Calculated properties

| Compound | Case | Method | Remark | ¹⁷O isotropic hyperfine coupling constant [MHz] | Principal ¹⁷O HFCC (smallest in magnitude) [MHz] | Intermediate-magnitude principal value of the ¹⁷O hyperfine tensor [MHz] | Oxygen-17 principal hyperfine parameter A of largest magnitude [MHz] |
|---|---|---|---|---|---|---|---|
| non-crystalline In–Ga–Zn oxide with [In]:[Ga]:[Zn] = 4:1:1 | O atom (neighbours In at 2.08 Å (which has 4 O), In at 2.11 Å (6 O), Zn at 2.11 Å (4 O), In at 2.25 Å (6 O); 2.93 Å from the defect) at an O vacancy with one H 4.0 Å away (charge 0; as H on metal; the missing O was bonded to 3 In and 1 Ga; the metals nearest to the vacant site are In at 1.8 Å, In at 1.9 Å, In at 2.5 Å, In at 3.3 Å and In at 3.4 Å) | LAK on r2SCAN geometries | not checked against measurements; a learned potential made the glass; it may ionize in a larger cell; this form is never the stable one in HSE06 | -70.0 | -54.0 | -55.0 | -100 |